{"formula": "La6As2SbP3", "sg": "C2/m", "xc": "MACE-MPA-0 (machine-learned potential)", "Debye temperature (elastic) [K]": 290.2}
{"formula": "TiNb2Si6", "sg": "C222", "xc": "PBEsol", "DOS within ~0.4 eV of EF [states/eV per atom]": 0.293}
{"formula": "ordered Mg0.5Cd0.5Se", "sg": "R-3m", "xc": "r2SCAN", "average volume per atom [Å³/atom]": 21.8}
{"formula": "YPdGe2", "sg": "C2/m", "case": "Pt substituting for Pd, 1 in 8", "xc": "MACE-MPA-0 (machine-learned potential)", "ΔE_sub [eV]": -0.47}
{"formula": "SrCdSbBr", "sg": "R-3m", "case": "As substituting for Sb, 1 in 8", "xc": "HSE06+D3(BJ)", "remark": "doubtful: it includes the strain energy of another functional's geometry", "ΔE_sub [eV]": -0.23}
{"formula": "RuBa2O2Se2", "sg": "C2/m", "xc": "r2SCAN", "lattice parameter along the a axis [Å]": 12.36, "b [Å]": 4.033, "lattice parameter c [Å]": 7.229, "β angle of the conventional unit cell [degrees]": 120.3}
{"formula": "ordered Zr0.5Ti1.5Ge(100) surface", "sg": "I4mm", "case": "d_slab = 3.7 Å", "xc": "PBEsol", "DOS within ~0.2 eV of EF [states/eV per atom]": 1.552}
{"formula": "Pt4Sr2Si3", "sg": "C2", "case": "neutral antisite silicon on the platinum sublattice (Si(Pt)) (3-fold site), calculated in a cell of 36 atoms", "xc": "r2SCAN", "average nearest-neighbor outward relaxation at the defect site [Å]": -0.005, "maximum host-atom displacement Δr_max [Å]": 0.050}